At the r2SCANh level, Li4CaP2 (space group R-3m) shows a theoretical E_gap of 1.94 eV.

At the HSE06 level, Ba2Si3O8 (space group P21) shows a theoretical E_gap of 6.28 eV.

According to HSE06, ErAsSe (space group P4/nmm) (remark: 4f levels left out) has a theoretical E_gap of 0.00 eV.

According to HSE06+D3, Pd4Te3Cl4 (space group P-1) has a theoretical E_gap of 1.36 eV.

At the r2SCAN+rVV10 level, Pb2As2Te5 (space group P-3m1) shows a theoretical E_gap of 0.51 eV.

At the r2SCAN level, C15 Laves phase Pd2Ba (space group Fd-3m) shows a theoretical E_gap of 0.00 eV.

According to r2SCAN, Fe2Mn13 (space group C2/m) has a theoretical E_gap of 0.00 eV.

According to r2SCAN, Sc16RuAl47 (space group I4/mmm) has a theoretical E_gap of 0.00 eV.

At the r2SCANh level, PdMg16Sr7P16 (space group Cm) shows a theoretical E_gap of 0.57 eV.

At the revTPSS level, Pt3La2Si (space group Pmm2) shows a theoretical E_gap of 0.00 eV.

At the r2SCAN0 level, GaBi11F36 (space group C2) shows a theoretical E_gap of 7.48 eV.

At the DD-r2SCANH with spin-orbit coupling level, HgCd2S3 (space group Cc) shows a theoretical E_gap of 1.75 eV.

According to HSE06, Cd4SiS6 (space group Cc) has a theoretical E_gap of 2.55 eV. In experiments on Cd4SiS6 (Cc), the band gap is 2.75 eV (monoclinic).

At the HSE06 level, ordered Ba0.5Sr0.5O (space group R-3m) shows a theoretical E_gap of 4.01 eV.

According to r2SCAN, Pd24Co7Sr (space group Pm-3m) has a theoretical E_gap of 0.00 eV.

According to HSE06, Nb7FeBa8O28 (space group Cm) has a theoretical E_gap of 2.92 eV.